Calculated properties

Q: What does DFT (r2SCAN) give for Rh4Ir5 (Immm)?
A: The interband part of Im ε(ω) at a photon energy of 0.5 eV is 137, the interband part of Im ε(ω) at a photon energy of 0.75 eV is 79, the interband part of Im ε(ω) at a photon energy of 1 eV is 55, the interband part of Im ε(ω) at a photon energy of 1.25 eV is 46, the interband part of Im ε(ω) at a photon energy of 1.5 eV is 42 and the interband part of Im ε(ω) at a photon energy of 2 eV is 36.

Q: What does DFT (r2SCAN) give for ZrTaAs (I4/mmm)?
A: The interband part of Im ε(ω) at a photon energy of 0.5 eV is 45, the interband part of Im ε(ω) at a photon energy of 0.75 eV is 32, the interband part of Im ε(ω) at a photon energy of 1 eV is 37, the interband part of Im ε(ω) at a photon energy of 1.25 eV is 31, the interband part of Im ε(ω) at a photon energy of 1.5 eV is 24 and the interband part of Im ε(ω) at a photon energy of 2 eV is 22.

Task: estimate the r2SCAN+rVV10 result for Ag₂PoSe₃ (C2/c).
Answer: interband part of Im ε(ω) at a photon energy of 3 eV 13 and interband part of Im ε(ω) at a photon energy of 5 eV 5.3

Task: estimate the DFT (r2SCAN) result for perovskite-type NdRh₃B.
Answer: interband part of Im ε(ω) at a photon energy of 3 eV 16 and interband part of Im ε(ω) at a photon energy of 5 eV 9.9